[r2SCAN shifted to the HSE06 gap] CuAu-type InGaP2: calculated blueshift of the absorption onset from the bandgap = 0.10 eV, direct absorption edge (α = 10 μm⁻¹) = 2.89 eV, α at 589 nm (direct transitions only) = 2.7 per μm, limiting efficiency of a 0.5-micrometre-thick solar cell based on the direct absorption spectrum = 24.3 %
[r2SCAN+rVV10] Tl3ICl2 [Immm]: magnitude of e²qQ/h at the Cl site = 1.13 MHz, Cl NQR frequency ν_NQR (highest line) = 0.613 MHz
[DFT (r2SCAN)] K4BaU3O12 [Im-3m, no. 229]: density-of-states mass of conduction electrons = 21 m₀, 300 K effective density of conduction-band states NC = 2.3e+21 per cm³, ΔE to next CB = 0.00 eV, valence-band hole effective mass = 1.8 m₀, density-of-states mass md* for holes = 5.3 m₀, valence-band effective DOS at room temperature = 3e+20 per cm³
[r2SCAN+U shifted to the HSE06 gap] Na2VO(P2O7) [P2_1/c, no. 14]: direct absorption edge (α = 1 μm⁻¹) = 5.48 eV, calculated blueshift of the absorption onset from the bandgap = 1.43 eV, direct absorption edge (α = 10 μm⁻¹) = 5.72 eV, α at 589 nm (direct transitions only) = 0.00 per μm, limiting efficiency of a 0.5-micrometre-thick solar cell based on the direct absorption spectrum = 0.0 %